Computed values

We ran r2SCAN+SOC on B substituting for C in Hf4C2SbTe [P-6m2] (1 in 8) and found that its energy of substitution is 0.45 eV.

We ran rVV10 on Br substituting for Se (next to 2 Bi and 1 Sb) in BiSbSe2Te [P-1] (1 in 12) and found that its energy of substitution is -0.40 eV.

We ran MACE-MPA-0 (machine-learned potential) on Cl substituting for O in antiperovskite Ba3SnO [Pm-3m] (1 in 8) and found that its energy of substitution is 2.85 eV.

We ran MS1 on the F_{N} defect in hexagonal tricobalt nitride (site fraction 1/6) (remark: doubtful: it includes the strain energy of another functional's geometry) and found that its energy of substitution is -1.19 eV.

When the Mg_{Ag} defect (site 2 of 4) in Ag4Al7 intermetallic [P1] (site fraction 1/12) is calculated with HSE, the energy of substitution is -0.10 eV.

We ran BLYP on the Sn_{In} defect in TlSe-type InGaTe2 [I4/mcm] (site fraction 1/8) (remark: doubtful: it includes the strain energy of another functional's geometry) and found that its energy of substitution is 0.99 eV.

We ran r2SCAN+rVV10 on Pb substituting for Hf in 1T-HfSe2 [P-3m1] (1 in 9) (remark: doubtful) and found that its energy of substitution is 4.66 eV.

We ran MS0 on the Ti_{Ta} defect in Zr2TaMoC4 (zirconium tantalum molybdenum carbide) [P1] (site fraction 1/4) (remark: doubtful: it includes the strain energy of another functional's geometry) and found that its energy of substitution is -0.74 eV.

We ran r2SCAN+SOC on Sn substituting for Ga (site 2 of 2) in Sc5Ga3N8 [P2/m] (1 in 6) and found that its energy of substitution is 1.69 eV.

When Sn substituting for Ga in In2GaP2As [I-4m2] (1 in 5) is calculated with HSE, the energy of substitution is 1.64 eV.

We ran GGA-PBEsol on the Co_{Cu} defect (site 1 of 3) in Mg2HfCu9 intermetallic [R-3m] (site fraction 1/36) and found that its energy of substitution is 0.51 eV.

When the Cs_{Ba} defect (site 1 of 2) in NaBa3Ru2O9 (sodium barium ruthenium oxide) [P-3m1] (site fraction 1/6) is calculated with HSE, the energy of substitution is 4.90 eV.

When the F_{C} defect in Ti3TaC (titanium tantalum carbide) [C2/m] (site fraction 1/6) is calculated with r²SCAN, the energy of substitution is -1.84 eV.

When the P_{Se} defect (site 2 of 2) in MgZnSe2 (magnesium zinc selenide) [Pmc21] (site fraction 1/16) is calculated with PET-OMat-S (machine-learned potential), the energy of substitution is 1.80 eV.

We ran HSE on the Au_{Co} defect in Ru6CoAg intermetallic [P4/mmm] (site fraction 1/4) and found that its energy of substitution is 0.60 eV.

When Cd substituting for Zn in Ba2PtCuZn6 [R-3m] (1 in 18) is calculated with r²SCAN, the energy of substitution is 0.12 eV.

When the Cu_{Mn} defect in MnAu4Al2 intermetallic [I4/mmm] (site fraction 1/4) is calculated with DFT-LDA (remark: doubtful: it includes the strain energy of another functional's geometry), the energy of substitution is -0.45 eV.

We ran rVV10 on the Ti_{V} defect in HfVS4 (hafnium vanadium sulfide) [P-3m1] (site fraction 1/6) (remark: doubtful: the cell isn't fully relaxed) and found that its energy of substitution is -1.55 eV.

When the Sb_{Ti} defect in TiAl2 intermetallic [Cmmm] (site fraction 1/12) is calculated with r²SCAN, the energy of substitution is 3.00 eV.

When the In_{Pb} defect (site 1 of 3) in SrPb3Ti4O12 (strontium lead titanium oxide) [Amm2] (site fraction 1/6) is calculated with MACE-MPA-0 (machine-learned potential) (remark: doubtful: it relaxed to a cell whose proportions differ from the given one's by over 8%), the energy of substitution is 0.96 eV.

We ran SevenNet-l3i5 (machine-learned potential) on the Cd_{Tl} defect (site 1 of 4) in Tl4SiS4 [Cc] (site fraction 1/16) and found that its energy of substitution is 0.26 eV.

We ran HSE on Sb substituting for S (site 1 of 3) in Cu3PS4 [Pmn21] (1 in 16) (remark: doubtful: it includes the strain energy of another functional's geometry) and found that its energy of substitution is 2.23 eV.

When the Ni_{Pt} defect in ZrPtIn intermetallic [F-43m] (site fraction 1/8) is calculated with BEEF-vdW, the energy of substitution is 1.11 eV.

When the N_{O} defect in SrLa2AlO (strontium lanthanum aluminum oxide) [P2/m] (site fraction 1/6) is calculated with r²SCAN, the energy of substitution is 2.80 eV.

We ran OFR2 on Fe substituting for Mn in WMn2 [Fd-3m] (1 in 16) (remark: doubtful: it includes the strain energy of another functional's geometry) and found that its energy of substitution is 0.14 eV.

We ran r²SCAN on the O_{S} defect (5-fold site) in Na2GeS3 [P21/c] (site fraction 1/12) and found that its energy of substitution is -1.14 eV.

When Al substituting for Ge (next to 1 S) in Ge2STe [Pmc21] (1 in 16) is calculated with DFT-LDA (remark: doubtful: it includes the strain energy of another functional's geometry), the energy of substitution is -0.32 eV.

We ran BEEF-vdW on the Cr_{Al} defect in L21 NbRu2Al (site fraction 1/8) (remark: doubtful: it includes the strain energy of another functional's geometry) and found that its energy of substitution is 2.52 eV.

We ran r2SCAN+D3(BJ)-ATM on the P_{C} defect (next to 4 Hf and 2 Zr) in HfZr2C3 (hafnium zirconium carbide) [I4/mmm] (site fraction 1/15) and found that its energy of substitution is 0.06 eV.

When the Cu_{Ga} defect (site 2 of 3) in Ga7Te10 (gallium telluride) [R32] (site fraction 1/14) is calculated with SevenNet-0 (machine-learned potential), the energy of substitution is 0.74 eV.

We ran r2SCAN+rVV10+SOC on the W_{Ta} defect in TaNi2Al5 intermetallic [I4/mmm] (site fraction 1/5) and found that its energy of substitution is 1.25 eV.

We ran DFT-LDA on Bi substituting for Hf in HfZrSSe3 [P-3m1] (1 in 8) (remark: doubtful: it includes the strain energy of another functional's geometry) and found that its energy of substitution is 4.27 eV.